According to r²SCAN+rVV10, FeSn2(CN)6 in P-3 has an exfoliation energy of 24.6 meV/Å², an exfoliation energy of 72 meV/atom and an exfoliation energy without relaxing the layer of 33.7 meV/Å².
At the r²SCAN+rVV10 level, AgVP2Se6 in P1 shows an exfoliation energy of 16.8 meV/Å², an exfoliation energy of 59 meV/atom, a layer ionisation energy of 5.66 eV and a layer electron affinity of 4.96 eV.
According to r²SCAN+rVV10, WO2F2 in Cmcm has an exfoliation energy of 24.1 meV/Å², an exfoliation energy of 72 meV/atom and a layer ionisation energy of 9.13 eV.
According to r²SCAN+rVV10, AgCu2Se2 in P-3m1 has an exfoliation energy of 21.4 meV/Å², an exfoliation energy of 57 meV/atom, an exfoliation energy from a better stacking of 24.1 meV/Å², a layer states at Fermi level of 0.42 per eV per atom and a layer work function of 5.74 eV.
According to r²SCAN+rVV10, BiIBr4 in C2/c has an exfoliation energy of 8.1 meV/Å², an exfoliation energy of 31 meV/atom, an exfoliation energy from a better stacking of 10.7 meV/Å² and a layer ionisation energy of 6.90 eV.
According to r²SCAN+rVV10, C12H10CoN6O6 in P21/c has an exfoliation energy of 19.5 meV/Å², an exfoliation energy of 40 meV/atom, an exfoliation energy without relaxing the layer of 27.5 meV/Å² and a layer ionisation energy of 5.00 eV.
According to r²SCAN+rVV10, AgPSe3F6 in C2/m has an exfoliation energy of 25.9 meV/Å², an exfoliation energy of 56 meV/atom, a layer ionisation energy of 7.21 eV and a layer electron affinity of 5.41 eV.
According to r²SCAN+rVV10, Li3(TeO3)(OH) in P21/m has an exfoliation energy of 20.0 meV/Å², an exfoliation energy of 38 meV/atom and a layer ionisation energy of 5.51 eV.
According to r²SCAN+U+rVV10, MgMn2I6 in C2/m has an exfoliation energy of 12.4 meV/Å², an exfoliation energy of 62 meV/atom and a layer ionisation energy of 6.23 eV.
At the r²SCAN+rVV10 level, Pd2AuF11 in Ibam shows an exfoliation energy of 10.8 meV/Å², an exfoliation energy of 32 meV/atom, a layer ionisation energy of 9.68 eV and a layer electron affinity of 8.50 eV.
According to r²SCAN+rVV10, ThTe2Br2 in C2/m has an exfoliation energy of 15.0 meV/Å², an exfoliation energy of 77 meV/atom and a layer ionisation energy of 5.78 eV.
According to r²SCAN+rVV10, CuSI in C2/m has an exfoliation energy of 15.0 meV/Å², an exfoliation energy of 41 meV/atom, a layer states at Fermi level of 0.38 per eV per atom, a layer work function of 5.58 eV and a layer thickness between outermost nuclei of 6.09 Å.